Computed values

## HfCr3Zn2N2 [Cm]
r²SCAN results
mean separation ⟨d⟩ between chromium and its 3 closest neighbors: 2.035 angstrom
mean separation ⟨d⟩ between hafnium and its 3 closest neighbors: 2.176 angstrom